When Ga1 Hg1 In1 Te4 (Ama2) is calculated with mBJ, the electron effective mass m* is 0.19 m_e. When Mg2SeTe (R3m) is calculated with WC, the electron effective mass m* is 0.19 m_e. We ran DFT (r2SCAN) on Cu1 H2 K1 O2 (C2) and found that its electron effective mass m* is 0.86 m_e. We ran DFT (PBEsol) on thortveitite-type In2Si2O7 (ε_[100] = +2.4%, uniaxial) and found that its electron effective mass m* is 0.35 m_e. When Ba1 S3 Zr1 (P3m1) is calculated with optB88-vdW, the electron effective mass m* is 0.90 m_e. When F2 Na4 S2 Sr1 (P4/mmm) is calculated with PBE+D3(BJ), the electron effective mass m* is 0.49 m_e. When a free-standing 2D crystal of ordered MoSe0.5S1.5 (+1.6% uniaxial strain along the shortest lattice vector) is calculated with DFT (PBEsol), the electron effective mass m* is 0.47 m_e. When MgZn5O6 (P3m1) (+2% biaxial strain in the (0001) plane) is calculated with DFT (PBEsol), the electron effective mass m* is 0.17 m_e.